{"formula": "TeSe2", "sg": "#12", "case": "uniaxially strained by +2% along [001]", "xc": "r²SCAN+D3(BJ)", "lowest zone-center optical phonon frequency (negative if imaginary) [cm-1]": -80.74}
{"formula": "In5NP4", "sg": "#160", "case": "under uniaxial strain of +3% in the [0001] direction, other dimensions fixed", "xc": "r²SCAN", "lowest zone-center optical phonon frequency (negative if imaginary) [cm-1]": 39.35}
{"formula": "InSiTe3", "sg": "#162", "case": "+0.8% (0001) biaxial strain", "xc": "MACE-MPA-0+D3(BJ) (machine-learned potential)", "lowest zone-center optical phonon frequency (negative if imaginary) [cm-1]": 32.89}
{"formula": "MoTiSi4C6", "sg": "#25", "xc": "MACE-MPA-0 (machine-learned potential)", "lowest zone-center optical phonon frequency (negative if imaginary) [cm-1]": 58.27}